## orthorhombic BeS2 (Cccm), (001)-plane biaxial strain: +4.5%, cell clamped out of plane
PBE+D3 results
hole eff. mass (directional harmonic avg.): 0.248 m_0